Computed values

1. RuCo2Ni2Si10 (R-3m, rhombohedral): SevenNet-l3i5 (machine-learned potential) stiffness matrix element C44 31.09 GPa
2. TiIr2Al (P4/mmm, tetragonal): MACE-MPA-0 (machine-learned potential) stiffness matrix element C44 92.78 GPa, VRH Poisson's ratio 0.338, aggregate compressional wave velocity VP 5.428 km/s, vt (polycrystal) 2.685 km/s, elastic Debye temperature θD 368.0 K
3. AuCu3-type ScIn3: DFT (PBE) stiffness matrix element C44 20.72 GPa, VRH Poisson's ratio 0.331, aggregate compressional wave velocity VP 3.508 km/s, vt (polycrystal) 1.762 km/s, elastic Debye temperature θD 205.8 K
4. Ga5AlN6 (P3m1): PET-OMAD-S (machine-learned potential) stiffness matrix element C44 88.95 GPa, VRH Poisson's ratio 0.265, calculated Vickers hardness (empirical relation) 15.67 GPa, aggregate compressional wave velocity VP 7.566 km/s, vt (polycrystal) 4.281 km/s, elastic Debye temperature θD 633.0 K
5. Ga3Al3P5Sb (P3m1): GFN1-xTB (tight binding) stiffness matrix element C44 26.19 GPa
6. InGa2YN4 (P-42m, tetragonal): SevenNet-0 (machine-learned potential) stiffness matrix element C44 58.68 GPa
7. SrZrO2I2 (P4mm, tetragonal): SevenNet-0+D3(BJ) (machine-learned potential) stiffness matrix element C44 13.42 GPa, VRH Poisson's ratio 0.247
8. Al3P2Sb (P3m1, trigonal): DFT (PBEsol) stiffness matrix element C44 32.36 GPa, VRH Poisson's ratio 0.278, calculated Vickers hardness (empirical relation) 5.622 GPa, aggregate compressional wave velocity VP 6.184 km/s, vt (polycrystal) 3.431 km/s, elastic Debye temperature θD 399.2 K
9. γ-TiAl, lattice fixed to that of TiGa: PET-OMAD-S (machine-learned potential) stiffness matrix element C44 125.9 GPa, VRH Poisson's ratio 0.282, aggregate compressional wave velocity VP 7.180 km/s, vt (polycrystal) 3.956 km/s, elastic Debye temperature θD 531.0 K; vs expt.: unstrained TiAl (γ, P4/mmm): Poisson's ratio = 0.238
10. PtMg2 (Fm-3m): revPBE stiffness matrix element C44 22.04 GPa
11. In2GaAlSb4 (R3m, rhombohedral): DFT (LDA) stiffness matrix element C44 23.84 GPa, VRH Poisson's ratio 0.278, calculated Vickers hardness (empirical relation) 3.962 GPa, aggregate compressional wave velocity VP 3.950 km/s, vt (polycrystal) 2.191 km/s, elastic Debye temperature θD 231.6 K
12. rutile HfO2 (P42/mnm): PET-OMat-S (machine-learned potential) stiffness matrix element C44 103.5 GPa
13. Al2ScInN4 (R3m, rhombohedral): PET-OMAD-S (machine-learned potential) stiffness matrix element C44 109.6 GPa, VRH Poisson's ratio 0.249, aggregate compressional wave velocity VP 8.454 km/s, vt (polycrystal) 4.887 km/s, elastic Debye temperature θD 747.7 K
14. Ga2AsSb (P3m1, trigonal), lattice fixed to that of Al2AsSb: PET-OMat-S+D3(BJ) (machine-learned potential) stiffness matrix element C44 24.01 GPa, VRH Poisson's ratio 0.276, aggregate compressional wave velocity VP 4.245 km/s, vt (polycrystal) 2.361 km/s, elastic Debye temperature θD 264.6 K
15. MgGa3 (Pm-3m, cubic), lattice fixed to that of LuGa3: BLYP stiffness matrix element C44 3.13 GPa, VRH Poisson's ratio 0.438, aggregate compressional wave velocity VP 3.034 km/s, vt (polycrystal) 1.006 km/s, elastic Debye temperature θD 125.1 K
16. Cu2AsF (P-4m2, tetragonal): vdW-DF-cx stiffness matrix element C44 -3.43 GPa
17. Sn3GeSi2 (P3m1, trigonal): SevenNet-l3i5 (machine-learned potential) stiffness matrix element C44 18.75 GPa, VRH Poisson's ratio 0.304, calculated Vickers hardness (empirical relation) 3.276 GPa, aggregate compressional wave velocity VP 4.031 km/s, vt (polycrystal) 2.139 km/s, elastic Debye temperature θD 233.5 K
18. Sr2HfZrO6 (P4/mmm, tetragonal): MACE-MPA-0 (machine-learned potential) stiffness matrix element C44 77.45 GPa, VRH Poisson's ratio 0.255, aggregate compressional wave velocity VP 6.771 km/s, vt (polycrystal) 3.881 km/s, elastic Debye temperature θD 526.6 K
19. HgCaOSe (P3m1, trigonal): MACE-MPA-0 (machine-learned potential) stiffness matrix element C44 1.76 GPa, VRH Poisson's ratio 0.443
20. ZrSi3C4 (P3m1): SevenNet-0 (machine-learned potential) stiffness matrix element C44 30.53 GPa
21. Sr3Ru2O5Br2 (I4/mmm, tetragonal): MACE-MPA-0 (machine-learned potential) stiffness matrix element C44 15.91 GPa, VRH Poisson's ratio 0.332, aggregate compressional wave velocity VP 4.181 km/s, vt (polycrystal) 2.096 km/s, elastic Debye temperature θD 268.7 K
22. Ir2Ag3Cu11 (P3m1, trigonal): PET-OMat-S (machine-learned potential) stiffness matrix element C44 37.69 GPa
23. VSiC2 (P3m1, trigonal): PET-MAD-S 1.6 (machine-learned potential) stiffness matrix element C44 81.19 GPa, VRH Poisson's ratio 0.284, aggregate compressional wave velocity VP 9.495 km/s, vt (polycrystal) 5.211 km/s, elastic Debye temperature θD 779.5 K
24. TaNb4P5 (P-6m2): PET-OMat-S (machine-learned potential) stiffness matrix element C44 179.3 GPa, VRH Poisson's ratio 0.237, aggregate compressional wave velocity VP 6.902 km/s, vt (polycrystal) 4.050 km/s, elastic Debye temperature θD 528.9 K